Compound & Symmetry & Case & Functional & Remark & Result \\
\hline
Si2WZr2 & P4/mbm & - & r²SCAN+rVV10 & doubtful: it includes the strain energy of another functional's geometry & ΔH_f -0.8 eV per atom \\
Cu2Sn3 & R-3c & (0001) surface, 5.2 Å thick film & DFT (LDA) & - & γ_surf 1.0 J/m^2 \\
Ir4Zn5 & I4/mmm & (1 1 0) surface, 16.9 Å thick film & DFT-HSE06 & - & work function Φ 5.1 eV \\
MoNi3 & P63/mmc & (10-10) surface, 4.3 Å film & BEEF-vdW & - & N(E) within ~0.2 eV of E_F 0.782 states/eV per atom \\
Ni3Pb2S2 & R-3m & Ga_{Ni} center, substituted fraction x = 1/12 & DFT-PBEsol & - & calculated HOMO-LUMO energy gap ΔE_HL 0.000 eV \\
Hf2RhTi3 & R-3m & - & DFT-r2SCAN & - & N(E) within ~0.4 eV of E_F 1.205 states/eV per atom \\
O6Pt2RhZn & Cmmm & Cu_{Pt} center, substituted fraction x = 1/6 & DFT-r2SCAN & doubtful: the k-mesh, or the interpolation on it, may be too coarse & net spin magnetization integrated over the cell 4.405 μB; maximum site-projected spin moment 0.874 μB \\
Hf2PtS6 & P-3m1 & V_{Hf} (q = 0) center, 36 atoms per supercell & DSH & doubtful & net spin magnetization integrated over the cell 0.500 μB; maximum site-projected spin moment 0.343 μB \\
AuGaMg6 & I4/mmm & (1 0 0) surface, 7.4 Å thick film & DFT-r2SCAN & - & γ_surf 0.7 J/m^2 \\
AuCo3Sn2 & P-3m1 & (10-10) surface, 11.2 Å thick film & DFT-r2SCAN & - & average nearest-neighbor distance 2.613 Å; vertical distance between the film's topmost and bottommost nuclei 10.35 Å; shortest interatomic distance 2.543 Å \\
AlNbPd14 & P4/mmm & V_{Pd} (q = 0) center (site 2 of 5), 32-atom simulation cell, with respect to the elemental phases & DFT-r2SCAN & - & defect formation energy 1.3 eV \\
AlCOY & P6_3mc & - & evGW0@r²SCAN & - & calculated widest gap in the density of states around E_F 2.490 eV; calculated HOMO-LUMO energy gap ΔE_HL 2.490 eV \\
In2O5Sr2 & C2/m & (1 0 0) surface, 4.8 Å thick film & r²SCAN+rVV10 & - & IP 4.0 eV \\
CaHgO2 & P6_3/mmc & (11-20) surface, 7.1 Å thick film & HISS & doubtful: it includes the strain energy of another functional's geometry & γ_surf 0.6 J/m^2 \\
Cd2Si2As3P & C2 & - & PET-OMAD-S (machine-learned potential) & - & shear sound speed (polycrystalline) 2.605 km s⁻¹; Debye characteristic temperature from elastic data 304.5 K \\
Cr2O8TaZr & Cmmm & V_{Cr} (q = 0) center, 24 atoms per supercell & DFT-PBEsol & - & N(E) within ~0.4 eV of E_F 0.261 states/eV per atom; spin polarisation near the Fermi level 96.21 %; net spin magnetization integrated over the cell 4 μB; maximum site-projected spin moment 1.917 μB \\